With HSE06 hybrid DFT, we obtain for the complex formed by a Cd-on-Ga substitution and a Mg-on-Ga substitution in zinc-blende gallium monophosphide in F-43m, no. 216 (most stable configuration of each charge state) (remark: the pair may not be bound; not checked against measurements) an E_f(strained) − E_f(unstrained) for q = -2 at EF = E_VBM, hydrostatic ΔV/V0 = -1.5% of 137 meV, an E_f(strained) − E_f(unstrained) for q = -2 at EF = E_VBM, hydrostatic ΔV/V0 = +1.5% of -136 meV, a formation energy relative to the unstrained crystal at -2% biaxial strain in the (001) plane, most stable orientation, defect charge -2, Fermi energy at the valence band edge of 1 meV, a formation energy relative to the unstrained crystal at +2% biaxial strain in the (001) plane, most stable orientation, defect charge -2, Fermi energy at the valence band edge of -510 meV, a ΔE_form (-1% strain, uniaxial stress ∥ [110], q = -2, EF at VBM, most stable orientation) of -84 meV and a ΔE_form (+1% strain, uniaxial stress ∥ [110], q = -2, EF at VBM, most stable orientation) of -124 meV.
Calculations on the complex formed by a substitutional Se dopant and interstitial H in diamond cubic elemental silicon (most stable configuration of each charge state) with HSE06 hybrid DFT yield an E_f(strained) − E_f(unstrained) for q = +1 at EF = E_VBM, hydrostatic ΔV/V0 = -1.5% of 84 meV, an E_f(strained) − E_f(unstrained) for q = +1 at EF = E_VBM, hydrostatic ΔV/V0 = +1.5% of -84 meV, a formation energy relative to the unstrained crystal at -2% biaxial strain in the (001) plane, most stable orientation, defect charge +1, Fermi energy at the valence band edge of 222 meV, a formation energy relative to the unstrained crystal at +2% biaxial strain in the (001) plane, most stable orientation, defect charge +1, Fermi energy at the valence band edge of 14 meV, a ΔE_form (-1% strain, uniaxial stress ∥ [110], q = +1, EF at VBM, most stable orientation) of 88 meV and a ΔE_form (+1% strain, uniaxial stress ∥ [110], q = +1, EF at VBM, most stable orientation) of -14 meV.
With HSE06 hybrid DFT, we obtain for Zn on Ga's site next to Zn on Ga's site in β-Ga2O3 in C2/m (in its lowest form at each charge) (remark: the supercell may bias an open shell's anisotropy; not checked against measurements) an E_f(strained) − E_f(unstrained) for q = -1 at EF = E_VBM, hydrostatic ΔV/V0 = -1.5% of 116 meV, an E_f(strained) − E_f(unstrained) for q = -1 at EF = E_VBM, hydrostatic ΔV/V0 = +1.5% of -118 meV, a formation energy at -2% (001) biaxial strain relative to the unstrained crystal, charge state -1, Fermi level at the valence band maximum of 192 meV, a formation energy at +2% (001) biaxial strain relative to the unstrained crystal, charge state -1, Fermi level at the valence band maximum of -363 meV, a ΔEf (q = -1, EF = E_VBM) at -1% strain under uniaxial stress along [100] of 52 meV and a ΔEf (q = -1, EF = E_VBM) at +1% strain under uniaxial stress along [100] of -57 meV.
Calculations on the complex formed by a Ge-on-La substitution and a N-on-O substitution in hexagonal lanthanum sesquioxide in P-3m1, no. 164 (most stable configuration of each charge state) with HSE06 hybrid DFT (remark: not checked against measurements) yield a ΔE^f (q = 0, hydrostatic, ΔV/V0 = -1.5%) of -10 meV, a ΔE^f (q = 0, hydrostatic, ΔV/V0 = +1.5%) of -10 meV, a change in defect formation energy at -2% biaxial strain in the (001) plane for charge state 0 of -389 meV, a change in defect formation energy at +2% biaxial strain in the (001) plane for charge state 0 of 229 meV, a change in defect formation energy at -1% strain under uniaxial stress along [100] for charge state 0, most favorable orientation of -31 meV and a change in defect formation energy at +1% strain under uniaxial stress along [100] for charge state 0, most favorable orientation of 22 meV.
Calculations on the complex formed by a Si-on-Al substitution and an O monovacancy in rhombohedral perovskite lanthanum aluminium oxide (most stable configuration of each charge state) with HSE06 hybrid DFT (remark: rough, as the host's stress is far from linear; not checked against measurements) yield an E_f(strained) − E_f(unstrained) for q = +1 at EF = E_VBM, hydrostatic ΔV/V0 = -1.5% of -97 meV, an E_f(strained) − E_f(unstrained) for q = +1 at EF = E_VBM, hydrostatic ΔV/V0 = +1.5% of 87 meV, a formation energy at +2% (001) biaxial strain relative to the unstrained crystal, charge state +1, Fermi level at the valence band maximum of 260 meV, a ΔE_form (-1% strain, uniaxial stress ∥ [100], q = +1, EF at VBM, most stable orientation) of 42 meV and a ΔE_form (+1% strain, uniaxial stress ∥ [100], q = +1, EF at VBM, most stable orientation) of 46 meV.
Calculations on the complex formed by a Mg-on-Zr substitution and a Nb-on-Zr substitution in monoclinic zirconium(IV) oxide in P2_1/c, no. 14 (most stable configuration of each charge state) with HSE06 hybrid DFT (remark: the supercell may bias an open shell's anisotropy; not checked against measurements) yield an E_f(strained) − E_f(unstrained) for q = -2 at EF = E_VBM, hydrostatic ΔV/V0 = -1.5% of -12 meV, an E_f(strained) − E_f(unstrained) for q = -2 at EF = E_VBM, hydrostatic ΔV/V0 = +1.5% of 44 meV, a formation energy at -2% (001) biaxial strain relative to the unstrained crystal, charge state -2, Fermi level at the valence band maximum of 79 meV, a formation energy at +2% (001) biaxial strain relative to the unstrained crystal, charge state -2, Fermi level at the valence band maximum of -48 meV, a ΔEf (q = -2, EF = E_VBM) at -1% strain under uniaxial stress along [100] of 60 meV and a ΔEf (q = -2, EF = E_VBM) at +1% strain under uniaxial stress along [100] of -62 meV.
With HSE06 hybrid DFT, we obtain for the complex formed by an As-on-N substitution and a Mg-on-Ga substitution in wurtzite gallium mononitride (most stable configuration of each charge state) (remark: not checked against measurements) a ΔE^f (q = 0, hydrostatic, ΔV/V0 = -1.5%) of 348 meV, a ΔE^f (q = 0, hydrostatic, ΔV/V0 = +1.5%) of -342 meV, a change in defect formation energy at -2% biaxial strain in the (001) plane for charge state 0 of 966 meV, a change in defect formation energy at +2% biaxial strain in the (001) plane for charge state 0 of -932 meV, a ΔEf (q = 0) at -1% strain under uniaxial stress along [100] of 160 meV and a ΔEf (q = 0) at +1% strain under uniaxial stress along [100] of -163 meV.
Calculations on the complex formed by a Zr-on-Si substitution and an O monovacancy in low quartz (silicon(IV) oxide) (most stable configuration of each charge state) with HSE06 hybrid DFT (remark: the supercell may bias an open shell's anisotropy; not checked against measurements) yield an E_f(strained) − E_f(unstrained) for q = -1 at EF = E_VBM, hydrostatic ΔV/V0 = -1.5% of 59 meV, an E_f(strained) − E_f(unstrained) for q = -1 at EF = E_VBM, hydrostatic ΔV/V0 = +1.5% of -62 meV, a formation energy at -2% (001) biaxial strain relative to the unstrained crystal, charge state -1, Fermi level at the valence band maximum of 138 meV, a formation energy at +2% (001) biaxial strain relative to the unstrained crystal, charge state -1, Fermi level at the valence band maximum of -203 meV, a ΔE_form (-1% strain, uniaxial stress ∥ [100], q = -1, EF at VBM, most stable orientation) of 13 meV and a ΔE_form (+1% strain, uniaxial stress ∥ [100], q = -1, EF at VBM, most stable orientation) of -80 meV.
Calculations on the complex formed by a Ca-on-Hf substitution and an O monovacancy in baddeleyite-type hafnium(IV) oxide (most stable configuration of each charge state) with HSE06 hybrid DFT (remark: not checked against measurements) yield a ΔE^f (q = 0, hydrostatic, ΔV/V0 = -1.5%) of 103 meV, a ΔE^f (q = 0, hydrostatic, ΔV/V0 = +1.5%) of -104 meV, a change in defect formation energy at -2% biaxial strain in the (001) plane for charge state 0 of 154 meV, a change in defect formation energy at +2% biaxial strain in the (001) plane for charge state 0 of -220 meV, a ΔEf (q = 0) at -1% strain under uniaxial stress along [100] of 35 meV and a ΔEf (q = 0) at +1% strain under uniaxial stress along [100] of -42 meV.
With HSE06 hybrid DFT, we obtain for a Sb-on-In substitution in zinc-blende indium monophosphide (most stable configuration of each charge state) a ΔE^f (q = 0, hydrostatic, ΔV/V0 = -1.5%) of 80 meV, a ΔE^f (q = 0, hydrostatic, ΔV/V0 = +1.5%) of -78 meV, a change in defect formation energy at -2% biaxial strain in the (001) plane for charge state 0 of 80 meV, a change in defect formation energy at +2% biaxial strain in the (001) plane for charge state 0 of -112 meV, a ΔEf (q = 0) at -1% strain under uniaxial stress along [110] of 13 meV and a ΔEf (q = 0) at +1% strain under uniaxial stress along [110] of -40 meV.
With HSE06 hybrid DFT, we obtain for the complex formed by a Te monovacancy and interstitial H in zinc-blende cadmium(II) telluride (most stable configuration of each charge state) (remark: the pair may not be bound; a charge isn't stable at this strain; not checked against measurements) an E_f(strained) − E_f(unstrained) for q = +3 at EF = E_VBM, hydrostatic ΔV/V0 = -1.5% of 234 meV and a formation energy relative to the unstrained crystal at -2% biaxial strain in the (001) plane, most stable orientation, defect charge +3, Fermi energy at the valence band edge of 334 meV.
With HSE06 hybrid DFT, we obtain for the complex formed by a F-on-O substitution and a P-on-Si substitution in zirconium(IV) silicate in I4_1/amd, no. 141 (most stable configuration of each charge state) (remark: not checked against measurements) a ΔE^f (q = 0, hydrostatic, ΔV/V0 = -1.5%) of 45 meV, a ΔE^f (q = 0, hydrostatic, ΔV/V0 = +1.5%) of -52 meV, a change in defect formation energy at -2% biaxial strain in the (001) plane for charge state 0 of -29 meV, a change in defect formation energy at +2% biaxial strain in the (001) plane for charge state 0 of 8 meV, a change in defect formation energy at -1% strain under uniaxial stress along [100] for charge state 0, most favorable orientation of -19 meV and a change in defect formation energy at +1% strain under uniaxial stress along [100] for charge state 0, most favorable orientation of -15 meV.
With HSE06 hybrid DFT, we obtain for the complex formed by a Ca-on-Al substitution and an Y-on-Al substitution in alpha-aluminum(III) oxide in R-3c, no. 167 (most stable configuration of each charge state) (remark: not checked against measurements) an E_f(strained) − E_f(unstrained) for q = -1 at EF = E_VBM, hydrostatic ΔV/V0 = -1.5% of 606 meV, an E_f(strained) − E_f(unstrained) for q = -1 at EF = E_VBM, hydrostatic ΔV/V0 = +1.5% of -596 meV, a formation energy at -2% (001) biaxial strain relative to the unstrained crystal, charge state -1, Fermi level at the valence band maximum of 1603 meV, a formation energy at +2% (001) biaxial strain relative to the unstrained crystal, charge state -1, Fermi level at the valence band maximum of -1747 meV, a ΔE_form (-1% strain, uniaxial stress ∥ [100], q = -1, EF at VBM, most stable orientation) of 254 meV and a ΔE_form (+1% strain, uniaxial stress ∥ [100], q = -1, EF at VBM, most stable orientation) of -331 meV.
With HSE06 hybrid DFT, we obtain for the complex formed by a C-on-As substitution and a Te-on-As substitution in CuAu-I ordered InGaAs2 (chemically ordered alloy, most stable configuration at every charge state) (remark: not checked against measurements) a ΔE^f (q = 0, hydrostatic, ΔV/V0 = -1.5%) of -101 meV, a ΔE^f (q = 0, hydrostatic, ΔV/V0 = +1.5%) of 96 meV, a change in defect formation energy at -2% biaxial strain in the (001) plane for charge state 0 of -120 meV, a change in defect formation energy at +2% biaxial strain in the (001) plane for charge state 0 of 104 meV, an E_form(ε = -1%) − E_form(ε = 0), uniaxial σ ∥ [100] in tetragonal indexing, q = 0, lowest-energy orientation of -33 meV and an E_form(ε = +1%) − E_form(ε = 0), uniaxial σ ∥ [100] in tetragonal indexing, q = 0, lowest-energy orientation of 21 meV.
With HSE06 hybrid DFT, we obtain for Sr on Hf's site next to a vacancy of O in HfZrO4 in Pc (an ordered alloy, in its lowest form at each charge) (remark: not checked against measurements) a ΔE^f (q = 0, hydrostatic, ΔV/V0 = -1.5%) of 185 meV, a ΔE^f (q = 0, hydrostatic, ΔV/V0 = +1.5%) of -189 meV, a change in defect formation energy at -2% biaxial strain in the (001) plane for charge state 0 of 181 meV, a change in defect formation energy at +2% biaxial strain in the (001) plane for charge state 0 of -249 meV, a ΔEf (q = 0) at -1% strain under uniaxial stress along [100] of 53 meV and a ΔEf (q = 0) at +1% strain under uniaxial stress along [100] of -59 meV.